| Compound | Symmetry | Case | Theory | Calculated band gap [eV] |
|---|---|---|---|---|
| Al3BN2P2 | P3m1 | (11-20) surface, 4.9 Å film | HSE06 hybrid DFT | 2.2 |